First-principles data

compound & system & functional & remark & isotropic ¹¹⁵In hyperfine coupling [MHz] & principal ¹¹⁵In hyperfine value (smallest in size) [MHz] & principal ¹¹⁵In hyperfine value (middle in size) [MHz] & principal ¹¹⁵In hyperfine value (largest in size) [MHz] \\
\hline
InGaZnO$_4$ in a low-density amorphous state at 4.75 g/cm³ & In atom (neighbours O at 2.06, 2.07, 2.18, 2.22 and 2.27 Å; nearest metal Ga at 3.07 Å; 5.11 Å from the defect) at an O vacancy (charge +1; the missing O was bonded to 1 In, 2 Ga and 1 Zn; nearest metals Ga at 1.9 Å, Ga at 2.1 Å, In at 2.3 Å, Zn at 2.5 Å and Ga at 2.9 Å) & r²SCAN & not checked against measurements; a learned potential made the glass; this method's Ga and In couplings were 30 to 70% too small in two measured radicals; the isotropic part lacks core polarization; this form is never the stable one in HSE06 & 166 & 163 & 164 & 170 \\